compound; space group; theory; volume [Å³/atom]
Na2HPO4; P2_1/c, no. 14; r2SCAN; 11.3